Computed values

crystal, symmetry, system, functional, remark, result
HfGeSi2O8, I-4m2, "+2% biaxial strain in the (110) plane, other dimensions held", GGA-PBEsol, -, "hole mass (harmonic mean over directions) 1.949 m_e; energy relative to the unstrained cell 11.75 meV/atom; mean in-plane stress, positive in tension 9.387 GPa"
PbGe2Te3, P-3m1, -, GGA-PBEsol, -, hole mass (harmonic mean over directions) 0.060 m_e; shear modulus (Hill average) 38.29 GPa; Young's modulus (Hill average) 92.24 GPa; elastic constant C11 100.2 GPa; elastic constant C12 17.31 GPa
PbZnS2, R-3m, -, r²SCAN+rVV10, -, hole mass (harmonic mean over directions) 0.333 m_e
trigonal Sc2InN3, "P-3m1, no. 164", ε_biax = +2% in the (10-10) plane, GGA-PBEsol, -, "hole mass (harmonic mean over directions) 0.419 m_e; energy relative to the unstrained cell 11.86 meV/atom; mean in-plane stress, positive in tension 7.873 GPa"
trigonal Li2ZrF6, -, ε_biax = +1% in the (0001) plane, RPBE, doubtful, hole mass (harmonic mean over directions) 2.239 m_e
cubic NaKO, "F-43m, no. 216", -, GGA-PBE, doubtful, hole mass (harmonic mean over directions) 4.207 m_e
trigonal Mg4SnSiO8, "P3m1, no. 156", -, GGA-PBEsol, -, hole mass (harmonic mean over directions) 3.341 m_e
orthorhombic MgZnSn2O6, "Pmc2_1, no. 26", -, DFT-LDA, doubtful, hole mass (harmonic mean over directions) 1.182 m_e
orthorhombic SnSrHf2O6, "Pmm2, no. 25", -, GGA-PBE, doubtful, hole mass (harmonic mean over directions) 1.417 m_e
monoclinic MgZnSiO4, "C2/m, no. 12", -, GGA-PBE, -, hole mass (harmonic mean over directions) 3.150 m_e
AlInGa6As8, I-42m, -1% uniaxial strain along [100], DFT-LDA, -, "hole mass (harmonic mean over directions) 0.083 m_e; energy relative to the unstrained cell 0.570 meV/atom; uniaxial stress, positive in tension -0.749 GPa"
Sr3O2Se, P-3m1, -, GGA-PBEsol, -, hole mass (harmonic mean over directions) 0.583 m_e; shear modulus (Hill average) 42.37 GPa; Young's modulus (Hill average) 105.8 GPa; elastic constant C11 119.3 GPa; elastic constant C12 47.01 GPa